r2SCAN gives Ca2Rh3Al9 in #63 a small-sphere absorption in water over the 400–700 nm range of 12 μm²/μm³ and a small-sphere absorption in water over the 700–1350 nm range of 8.3 μm²/μm³. r2SCAN predicts that L12 ZrPt3 has a V_zz at the Zr nucleus of 0.00 ×10²¹ V/m².